Simulation summary

formula	case	method	remark	result
TiN(111) covered by a complete O layer continuing the N sublattice, with H on one third of the O atoms	reaction O-H* + MoO2Cl2 → O-MoOCl2(OH)*, 0.93 nm² supercell, gas pressure 10 Pa	transition-state theory on optB88-vdW//r²SCAN+rVV10	r2SCAN+rVV10 missed its lab check on sticking probabilities; crowded by its periodic images; the adsorbed molecule is an ion	log10 k_fwd (k_fwd in s⁻¹, adsorbed reactant) at 250 °C 12.6
monoclinic hafnia	F_O–N_i, charge +1, spin 1/2, on the O site with 3 Hf at a mean 2.08 Å, about C1 symmetry, nucleus: O with 4 Hf at 2.13 to 2.27 Å, 2.77 Å from the atom with the most spin	r²SCAN on HSE06 geometries	this charge is never the stable one; in a test radical the isotropic part was over 25% off the all-electron value	¹⁷O hyperfine coupling (Axx + Ayy + Azz)/3 -16.1 MHz; ¹⁷O anisotropic HFCC A_aniso (A∥ = A_iso + 2A_aniso) -5.02 MHz
CH3C(C)NC on the mixed aluminum/cobalt-terminated CoAl (110) surface	-	optB88-vdW//rev-vdW-DF2	the same calculation in rev-vdW-DF2 missed its lab check; the program warned about an electronic state	formation energy E_f with respect to gaseous CH4, NH3 and H2 4.60 eV
amorphous In-Ga-Zn oxide (In:Ga:Zn = 5:1:6)	In atom (bonded to 5 O; to 4 O without the defect; 3.33 Å from the defect) at an O vacancy holding one H (charge -1; as H on metal; the missing O was bonded to 1 In, 1 Ga and 1 Zn; nearest metals Ga at 1.6 Å, In at 2.2 Å, Zn at 2.9 Å, In at 3.3 Å and In at 3.5 Å)	r²SCAN	such values missed their lab check, which had only other elements; a learned potential made the glass; it may ionize in a larger cell; metals trap two of the electrons, and in HSE06 such forms are almost never as stable as charge +1	QCC C_Q for In-115 -278 MHz; asymmetry parameter η of the electric field gradient tensor 0.77